First-principles data

HSE06 hybrid DFT run on alpha-quartz GeO2 in P3121, Br migration by the interstitial mechanism, path: the lowest for long-range travel along one line, charge +1 (remark: not checked against measurements) finished: lowest principal value of the migration dipole tensor, P_saddle − ⟨P_ground⟩ with the ground state averaged over its orientations (positive when it dilates the lattice) = -2.7 eV, intermediate principal value of the saddle-point elastic dipole tensor relative to the orientation-averaged ground state (positive = expansive) = 3.1 eV, largest principal value of the saddle-point elastic dipole tensor relative to the orientationally averaged ground-state dipole tensor (positive for lattice expansion) = 5.3 eV
HSE06 hybrid DFT run on wurtzite zinc oxide, vacancy-mediated sulfur diffusion on the oxygen sublattice, path: the lowest for long-range travel within one plane, charge +2 (remark: a rival form or path lies close; not checked against measurements) finished: lowest principal value of the migration dipole tensor, P_saddle − ⟨P_ground⟩ with the ground state averaged over its orientations (positive when it dilates the lattice) = -9.3 eV, intermediate principal value of the saddle-point elastic dipole tensor relative to the orientation-averaged ground state (positive = expansive) = -2.3 eV, largest principal value of the saddle-point elastic dipole tensor relative to the orientationally averaged ground-state dipole tensor (positive for lattice expansion) = 1.0 eV